First-principles data

formula	space group	case	functional	remark	result
monoclinic zirconium oxide	-	complex formed by nitrogen at the oxygen position and carbon at the oxygen position (N_O–C_O), in its lowest form at each charge	DFT-HSE06	the supercell may bias an open shell's anisotropy; not checked against measurements	P_min (q = +2, E_F at VBM), lowest principal value of the elastic dipole tensor P_ij (P > 0 for expansion) 1.4 eV; elastic dipole tensor, middle principal component, q = +2, E_F at VBM, positive if the defect expands the lattice 3.2 eV; maximum eigenvalue of the elastic dipole tensor P_ij for q = +2 and E_F = E_VBM (positive = expansive) 7.7 eV
atomic F adsorbed on bare anatase TiO2(001)	-	coverage 0.78 per nm²	r2SCAN+rVV10	the real surface's reconstruction is left out; a bond of the surface opens	d_min(F_ads-Ti_surf) 1.78 angstrom
β-Ga2O3	C2/m	Pb on Ga's site, on the 4i site with 6 O neighbours at a mean 2.00 Å	r2SCAN with HSE06 band edges	a charge may not be stable; such peaks were too low in GaN; this method missed its lab check on levels	emission peak energy for radiative hole capture in charge state 0 2.14 eV
the reaction CH3C* + O* → CH2C* + OH* on Co(0001)	-	-	harmonic transition-state theory on rev-vdW-DF2	this method missed its lab check on barriers	log10 of the forward reaction rate per site in s⁻¹ at unit coverages and 200 °C -0.1; log10 of the forward reaction rate per site in s⁻¹ at unit coverages and 300 °C 2.1; log10 of the forward reaction rate per site in s⁻¹ at unit coverages and 400 °C 3.7; log10(k_rev/s⁻¹) at 300 °C, per site at unit coverages 6.5
Ru (ruthenium metal)	P63/mmc	[0001] step on the (10-10) surface, unreconstructed, one layer high	DFT-PBEsol	the same calculation in r2SCAN+rVV10 missed its lab check	step line energy normalised by that of a step running along [-12-10] 2.62; line energy of an isolated step (extrapolated from terraces 4.0 to 14.8 Å wide) 256.0 meV/Å
the reaction Al(CH3CH(CH2)CH3)2I* → Al(CH3CH(CH2)CH3)2* + I* on Al-terminated Al3Ta(110)	-	-	optB88-vdW//rev-vdW-DF2	the same calculation in rev-vdW-DF2 missed its lab check; a lower path, on which other bonds change too, may exist	transition-state energy relative to the adsorbed reactant 0.54 eV; TS energy vs. gas-phase reactant -1.18 eV
underdense amorphous InGaZnO4 of density 5.24 g/cm³	-	O atom (bonded to 2 In and 1 Zn; 3.99 Å from the defect) at an O vacancy holding two H (charge 0; as two H on metals; the missing O was bonded to 2 Ga and 1 Zn; nearest metals Ga at 1.7 Å, Ga at 1.9 Å, Zn at 3.4 Å, In at 3.9 Å and Ga at 4.1 Å)	DFT-r2SCAN	not checked against measurements; a learned potential made the glass; with the core hole its sign may differ	initial-state chemical shift of the O 1s binding energy from its mean in the defect-free film -0.21 eV; defect-induced initial-state shift in the O 1s binding energy of the same atom 0.01 eV
amorphous SiO2 film surface with an areal OH density of 4.1/nm²	-	Mo(CO)6 adsorbed on a full inhibitor layer of CF3COOH (bound by CF3COOH + OH* → C2O2F3* + H2O; 3.4 per nm²), less one molecule per cell,, 1.45 nm² cell	rev-vdW-DF2//r2SCAN+rVV10	not checked against measurements; one patch of a glass that a learned potential made; the slab has a lower form	molecular adsorption energy, E(surface + molecule) − E(surface) − E(molecule) -0.50 eV
a bilayer of WSSe (S-W-Se from the bottom) on MoSe2 in AbA AbA stacking	-	sites lettered from the bottom, anions in capitals, strained to a common lattice	rev-vdW-DF2	not checked against measurements	ΔV (top vacuum − bottom vacuum) 675.3 mV
Si(111) with a monolayer of hydrogen (one H bound to each top Si)	-	reaction Si-H* + SiCl4 → Si-SiCl3* + HCl (ligand exchange on a hydrogen-ended surface), 1.15 nm² cell	RPBE//r2SCAN+rVV10	not checked against measurements	transition-state energy above the adsorbed reactants 3.12 eV; transition-state energy relative to the separated reactants 3.27 eV; ΔE‡_rev (adsorbed products → TS) 2.22 eV; overall E_a (max. rise from any state to a later state, incl. desorption) 3.27 eV
the hcp Ru(0001) / about 5 Å of melt-quenched TiN / hcp Ru(0001) junction	-	the lowest in energy of 3 small samples, listed from the bottom up, close-packed rows parallel	r2SCAN + Landauer transport	this method missed its lab check on sharp joins of pure metals; a learned potential made the glass; the film has reacted with the leads	area-specific resistance 2.34 fΩ m²; mean reflection coefficient for electrons 79.8 %; Landauer G/A 0.3415 ×10¹⁵ S/m²
beta-silicon nitride	-	complex formed by carbon at the silicon position and carbon at the silicon position (C_Si–C_Si), charge -1, spin 1/2, about C1 symmetry, nucleus: Si with 4 N at 1.63 to 1.80 Å, 2.98 Å from the atom with the most spin	DFT-HSE06	this charge is never the stable one; the isotropic part lacks core polarization	²⁹Si principal hyperfine coupling constant (smallest in magnitude) -43.6 MHz; middle principal silicon-29 HFC value by magnitude -43.6 MHz; ²⁹Si HF tensor principal value A_ii (largest in magnitude) -51.6 MHz